## VIr3 (I4/mmm), Ag substituting for Ir (site 2 of 2), 1 in 24
PBEsol results
density of electronic states g(E) within roughly 0.4 eV on either side of the Fermi level: 0.773 states/eV per atom

## Ti2TaAlC2 (No. 194), magnesium at the titanium position (MgTi), doped with 25% magnesium
PBE results
density of electronic states g(E) within roughly 0.4 eV on either side of the Fermi level: 0.425 states/eV per atom